First-principles data

KNaAsH [No. 156] by GGA-PBEsol → Voigt–Reuss–Hill shear modulus 8.74 GPa, Young's modulus (Voigt–Reuss–Hill average) 22.43 GPa, elastic stiffness coefficient c11 42.94 GPa, elastic stiffness coefficient c12 16.80 GPa, elastic stiffness coefficient c13 3.51 GPa, elastic stiffness coefficient c33 28.61 GPa